According to r2SCAN+rVV10, the (110) face of MgGa2SiN4 [I-42m] (remark: from the mean of two faces 0.9 eV apart) has an electron affinity (semilocal DFT) of 2.95 eV and an ionization potential (semilocal DFT) of 6.10 eV.
At the r2SCAN+rVV10 level, SnSeS2 [P21/m] shows a crystal density of 4.16 g/cm³ and a cohesive energy (E_coh) of 3.25 eV atom⁻¹.
According to HSE06+D3, TaTe7S16 [R-3m] has an enthalpy of formation of 0.00 eV atom⁻¹.
At the DFT-r2SCAN level, the uranium hafnium niobium carbide UHfNb2C4 [R3m] shows a crystal density of 10.85 g/cm³, an energy relative to competing phases of 39 meV atom⁻¹, a cohesive energy (E_coh) of 7.57 eV atom⁻¹ and a total DOS at the Fermi energy of 0.57 per eV per atom.